DFT results

| crystal | space group | functional | result |
|---|---|---|---|
| CaAgCuF6 | P-1 | r²SCAN+U | electrons per atom (filled shells, Ag 4d) 9.3; band centre from the valence band top (filled shells, Ag 4d) -2.14 eV; electrons per atom (filled shells, Cu 3d) 9.1; band centre from the valence band top (filled shells, Cu 3d) -3.00 eV; electrons per atom (filled shells, F 2p) 5.7; band centre from the valence band top (filled shells, F 2p) -2.94 eV |
| Y3Ni2AuIn3 | P-62m | r²SCAN | formation energy -0.62 eV per atom |
| Cs2Gd6N2Te7 | C2/m | r²SCAN+rVV10 | volume 33.2 Å³ per atom |
| Na2CeMgTe4 | P2/m | r²SCAN+rVV10 | formation energy -1.21 eV per atom |